Q: What does MS1 give for ZrNbV4Ir2 (space group Pm) (remark: doubtful: it includes the strain energy of another functional's geometry)?
A: The formation energy per atom is -0.44 eV/atom.

Q: What does vdW-DF give for Pt2IrB2 (space group C2/m) (remark: doubtful: it includes the strain energy of another functional's geometry)?
A: The formation energy per atom is -0.14 eV/atom.

Task: estimate the SevenNet-l3i5 (machine-learned potential) result for CaCoGa4 (space group Pmma).
Answer: formation energy per atom -0.40 eV/atom

Task: estimate the HSE06 result for SnGa2ZnSr (space group Imm2) (remark: doubtful: it includes the strain energy of another functional's geometry).
Answer: formation energy per atom -0.38 eV/atom

Task: estimate the r2SCAN+rVV10 result for VSnS4 (space group Imma) (remark: doubtful: it includes the strain energy of another functional's geometry).
Answer: formation energy per atom -0.77 eV/atom

Q: What does N12 give for ordered Zn2MgIn0.25Ga0.75 (space group P-1) (remark: doubtful: it includes the strain energy of another functional's geometry)?
A: The formation energy per atom is 0.00 eV/atom.

Task: estimate the r2SCAN result for CaAuGa (space group Imm2).
Answer: formation energy per atom -0.78 eV/atom

Q: What does PBEsol give for LaAu2ZnGa (space group I-4m2)?
A: The formation energy per atom is -0.61 eV/atom.